First-principles data

Calculations on Ir2Co3La8 (C2/m, #12) with r2SCAN yield an average volume per atom of 29.3 Å³ per atom. Calculations on NiAgNa2O4 (P2/m, #10) with r²SCAN+U yield a Ni–O nearest-neighbor distance of 1.93 angstrom, an Ag–O nearest-neighbor distance of 2.00 angstrom and a Na–O nearest-neighbor distance of 2.30 angstrom. Calculations on InAgCa3 (Cmcm, #63) with r2SCAN (remark: metallic, and in good metals electrons carry most of the heat) yield a bulk modulus divided by modulus of rigidity of 1.74, a speed of sound (longitudinal) of 3.75 km s⁻¹, a transverse acoustic velocity of 2.14 km s⁻¹, a Debye-averaged speed of sound of 2.38 km s⁻¹, a Debye temperature θ_D of 228 K and a minimum lattice thermal conductivity κ_min of 0.46 W m⁻¹ K⁻¹. Calculations on CrScI6 (P-31m, #162) with r²SCAN+U+rVV10 yield a density of states effective mass for electrons of 14 m_e, an effective density of states for electrons at T = 300 K of 1.3e+21 cm^-3, an E(next same-spin CB) − E(lowest CB) of 0.00 eV, an effective mass of holes of 1.3 m_e, a m_dh* of 2.0 m_e and an effective density of states in the valence band at 300 K of 6.8e+19 cm^-3. With r2SCAN, we obtain for Ga3Ni2Sc (P6/mmm, #191) an occupation n_3d per Sc atom of 1.8, a centre of gravity of the occupied Sc 3d states with respect to the Fermi energy of -1.89 eV, an occupation n_3d per Ni atom of 8.9, a centre of gravity of the occupied Ni 3d states with respect to the Fermi energy of -2.07 eV, an occupation n_4s per Ga atom of 1.0 and a centre of gravity of the occupied Ga 4s states with respect to the Fermi energy of -7.49 eV. With r²SCAN+rVV10, we obtain for C15H10Br2N2O2 (P-1, #2) an effective mass of electrons of 15.00 m_e. With r²SCAN+rVV10, we obtain for Ti4OS8Cl6 (C2/c) a hull distance of 0.0 meV per atom, an E_coh of 4.41 eV per atom and a theoretical density of 2.53 g/cc. Calculations on In2Pd5Ge (Pbam, #55) with r2SCAN yield a computed VBM–CBM gap of 0.00 eV.